First-principles data

Formula; System; Method; Closest Bi-Al separation at the solute atom [Å]; q_Bader of the Bi solute [e]; Atomic volume of the Bi solute (Voronoi) [Å³]
Bi impurity at the Σ9 (221)[1-10] symmetric tilt grain boundary in face-centered cubic Al; ground-state solute position, one solute per 0.96 nm² of boundary; DFT-r2SCAN; 2.80; -0.82; 20.6